Simulation summary

| formula | symmetry | case | theory | remark | result |
|---|---|---|---|---|---|
| in-layer Ni interstitial defect in free-standing ML 2H-MoS$_2$ | - | - | HSE06 | the same atoms are lower as another defect; such values missed their lab check | (0/1+) thermodynamic transition level above the valence band edge 0.36 eV; donor ionization energy (0/1+) 1.86 eV; ε(+1/0) vs. vacuum -6.01 eV |
| Al-Ta compound Al$_3$Ta | I4/mmm | (213) face, outer planes as cut: Al/Ta/Al/Al at depths of 0.0/0.4/0.7/1.1 Å, axes: 3.8 × 3.8 × 8.6 Å | optB88-vdW//rev-vdW-DF2 | not checked against measurements | surface formation energy (at mid-range chemical potentials) 2.04 J/m² |